Computed values

GeV2C2Sn (P3m1) was studied in PET-OMat-S (machine-learned potential) (remark: doubtful: it includes the strain energy of another functional's geometry), where its ΔE$_{f}$ equals 0.3 eV per atom.
Fe$_{3}$CoPt$_{8}$ (No. 10) (fixed Fe$_{3}$CoNi$_{8}$ cell) was studied in LDA (remark: doubtful), where its calculated band gap equals 0.0 eV.
BaTeSe (Fmmm) (+0.5% biaxial strain in the (010) plane) was studied in GGA-PBEsol, where its atomic volume equals 34 Å^3/atom.
Within GGA-PBEsol, Zr$_{2}$Rh$_{4}$AlSb (No. 166) is found to have an electronic DOS in a window of about ±0.2 eV centered on the Fermi energy of 0.417 states/eV per atom.
Within GGA-PBE, In$_{4}$N$_{3}$As (No. 25) is found to have a calculated density of 6.367 g cm⁻³, a mean nearest-neighbour (NN) spacing of 2.258 Å, a unit-cell parameter a of 3.709 Å, a unit-cell edge length b of 7.621 Å, a unit-cell parameter c of 5.316 Å and a first-shell ⟨d⟩ at the In site of 2.224 Å.
Within GGA-PBEsol, Sr$_{2}$TiPbO$_{6}$ (No. 123) is found to have an electron band mass of 0.17 m_0.
Within GGA-PBEsol, W2Mo3 (R-3m) (at 10 GPa) is found to have an electronic DOS in a window of about ±0.2 eV centered on the Fermi energy of 0.763 states/eV per atom.
NiBi$_{2}$SnO$_{6}$ (No. 146) was studied in PBEsol+U, where its atomic volume equals 13 Å^3/atom.
marcasite FeS2 (Pnnm) (+2% biaxial strain in the (001) plane) was studied in GW (G₀W₀@PBEsol) (remark: doubtful: the step to a band edge, which was taken from another method's bands, may not hold here), where its calculated band gap equals 0.7 eV.
Within r²SCAN, AgAuCu$_{2}$In$_{8}$ (No. 89) (remark: doubtful: it includes the strain energy of another functional's geometry) is found to have a ΔE$_{f}$ of -0.1 eV per atom.
Within LDA (VWN), VPtS$_{4}$ (No. 10) (at p = 2 GPa) is found to have a net spin moment of 0.2 Bohr magnetons per atom.
YNb (No. 8) (-2% uniaxial deformation along [100]) was studied in GGA-PBE, where its unit-cell parameter a equals 9.130 Å, its unit-cell edge length b equals 6.086 Å, its unit-cell parameter c equals 6.021 Å, its calculated density equals 6.155 g cm⁻³, its mean nearest-neighbour (NN) spacing equals 2.889 Å and its shortest Nb–neighbor distance in the first coordination shell equals 2.585 Å.